Calculated properties

Y2RuB6 [Pbam] / r2SCAN / reflectance at 450 nm: 45 % / reflectance at 550 nm: 48 % / reflectance at 633 nm: 47 % / reflectance at 650 nm: 48 %
CaPdAuGa2 [I-4m2] / r2SCAN / reflectance at 450 nm: 57 % / reflectance at 550 nm: 72 % / reflectance at 633 nm: 70 % / reflectance at 650 nm: 72 %
HfNbPd [P4/nmm] / r2SCAN / reflectance at 450 nm: 50 % / reflectance at 550 nm: 53 % / reflectance at 633 nm: 55 % / reflectance at 650 nm: 55 %
MgRh4Sn2 [R-3m] / r2SCAN / reflectance at 450 nm: 47 % / reflectance at 550 nm: 48 % / reflectance at 633 nm: 58 % / reflectance at 650 nm: 58 %
SrCa3Au [Pm-3m] / r2SCAN / reflectance at 450 nm: 49 % / reflectance at 550 nm: 63 % / reflectance at 633 nm: 66 % / reflectance at 650 nm: 66 %
Ca2Pt3Zn [R-3m] / r2SCAN / reflectance at 450 nm: 51 % / reflectance at 550 nm: 52 % / reflectance at 633 nm: 53 % / reflectance at 650 nm: 55 %
LuCo2Ge2 [I4/mmm] / r2SCAN / reflectance at 450 nm: 45 % / reflectance at 550 nm: 42 % / reflectance at 633 nm: 47 % / reflectance at 650 nm: 48 %
Ca2PtSi2 [P4/mbm] / r2SCAN / reflectance at 450 nm: 43 % / reflectance at 550 nm: 40 % / reflectance at 633 nm: 40 % / reflectance at 650 nm: 39 %